Simulation summary

amorphous SiO2 with a surface Si-CH3 density of 4.1 nm⁻², intact adsorbed BuPO3H2, adsorbed at a surface density of 0.69 × 10¹⁴ per cm² | r2SCAN on r2SCAN+rVV10 geometries (remark: one small patch, and a learned potential made the glass) | change in vacuum level on adsorption (after minus before): 0.03 eV